Simulation summary

PBE gives MnHfFe4O8 in F-43m, #216 (remark: not the ground state; doubtful: the cell and its end members may not have kept one structure) a mixing energy relative to Fe2HfO4 and Fe2MnO4 in the Fd-3m structure of -22.79 meV/atom.